[PBE] monoclinic Y6TaNbO14 [C2/m]: hole conductivity effective mass (directional harmonic mean) = 1.759 m_e
[PBE] orthorhombic SnGeSSe [Pmc21], (110) slab, 5.8-Å-thick slab: calculated Eg (direct) = 1.281 eV